Formula & Symmetry & Case & Method & Remark & Result \\
\hline
ZnGeCl$_6$ & #5 & ultrathin sheet, layer number N = 1 & MACE-MPA-0 (machine-learned potential) & doubtful: it includes the strain energy of another functional's geometry & energy of formation -0.99 eV/atom \\
L10 NiFe & P4/mmm & (110) surface, 3.5 Å film & MACE-MPA-0 (machine-learned potential) & - & surface energy 2.08 J/m2 \\